gas-phase reaction Zr(MeCp)2Me(OMe) + NH3 → Zr(MeCp)2(NH2)(OMe) + CH4 / ωB97M-V//PBE0-D3(BJ) (remark: not checked against measurements; the barrier from the reactants' complex may be much higher) / enthalpy of activation, ΔH‡, at T = 298 K for a single step, with separated reactants as the zero of enthalpy: 89.8 kJ mol⁻¹ / apparent Gibbs free energy barrier of the single step at 298 K and 1 bar, relative to infinitely separated reactants: 138 kJ mol⁻¹ / apparent Gibbs free energy barrier of the single step at 500 K and 1 bar, relative to infinitely separated reactants: 171 kJ mol⁻¹ / apparent Gibbs free energy barrier of the single step at 700 K and 1 bar, relative to infinitely separated reactants: 202 kJ mol⁻¹
superlattice built from repeated rutile TiO2/SiO2 (101) bilayers, 1 and 3 cation planes in turn, stress-free, space group P21, the ideal rutile cell's axes / r²SCAN+rVV10 (remark: not checked against measurements; functionals disagree on how polar it is; the cell is polar, so this may be a frozen ferroelectric's response; undoped rutile TiO2 comes out much too soft) / point-charge polarization with formal ionic charges: 2.5 μC/cm²